monoclinic hafnium dioxide, Os-for-Hf substitution, charge +3, spin 1/2, about C1 symmetry, nucleus: O with 1 Os at 2.16 Å, 3 Hf at 2.19 to 2.29 Å and 1 O at 2.47 Å, 2.16 Å from the atom with the most spin | DD-PBE0 on HSE06 geometries | a_iso(¹⁷O): -2.13 MHz | A_dip(¹⁷O) (A∥ = A_iso + 2A_dip): -3.64 MHz | e²qQ/h for ¹⁷O: -5.12 MHz | Voronoi atomic spin population ρ: 0.018 electrons
alpha-aluminium oxide [R-3c], Pd-for-Al substitution, charge -1, spin 1, about C3 symmetry, nucleus: O with 3 Al at 1.81 to 1.95 Å and 1 Pd at 2.18 Å, 2.18 Å from the atom with the most spin, mean of 6 alike | r2SCAN on HSE06 geometries (remark: in a test radical the isotropic part was over 25% off the all-electron value) | a_iso(¹⁷O): -33.9 MHz | A_dip(¹⁷O) (A∥ = A_iso + 2A_dip): -9.50 MHz
m-zirconium oxide, Pd-for-Zr substitution, charge +2, spin 1, about C1 symmetry, nucleus: O with 3 Zr at 2.17 to 2.25 Å, 2.61 Å from the atom with the most spin | HSE06 (remark: a lower, rearranged state exists) | a_iso(¹⁷O): -24.2 MHz | A_dip(¹⁷O) (A∥ = A_iso + 2A_dip): -61.7 MHz | e²qQ/h for ¹⁷O: -13.6 MHz | quadrupolar asymmetry parameter ηQ: 0.03 | Voronoi atomic spin population ρ: 0.812 electrons | s-projected spin magnetization within the atom's PAW sphere: 0.012 electrons